First-principles data

M-phase (P21/c) HfO2 (-101) film with 8 layers of metal ions and vacuum on both sides, 1 O per face in a 35 Å² surface unit cell, each replaced with 2 Cl by r2SCAN+rVV10 (remark: the same calculation in HSE06 missed its lab check; the k-mesh can miss a band edge) -> IE from the bulk valence band edge (two-face mean) 8.98 eV
a free-standing (111) film of 4 cation layers cut from polar orthorhombic (Pca21) Hf0.5Zr0.5O2, polar axis c, Hf and Zr in alternate planes, with 1 × (F⁻ added on the positive face and O replaced by F on the negative face) per 45 Å² cell by r2SCAN+rVV10 (remark: not checked against measurements; the k-mesh can miss a band edge) -> IP of the P+ surface 7.40 eV, ionization potential (IP) of the negative polar face 7.01 eV, χ (P⁺ surface) 3.04 eV, E_vac − E_CBM at the negative polar face 2.66 eV, calculated electronic band gap (counting any surface states) 4.36 eV
M-phase (P21/c) ZrO2 (010) film with 7 layers of metal ions and vacuum on both sides, no adsorbates by r2SCAN+rVV10 (remark: not checked against measurements; the k-mesh can miss a band edge) -> ionisation potential averaged over the two faces 8.15 eV, average electron affinity (EA) of the top and bottom surfaces 4.18 eV, calculated electronic band gap (counting any surface states) 3.97 eV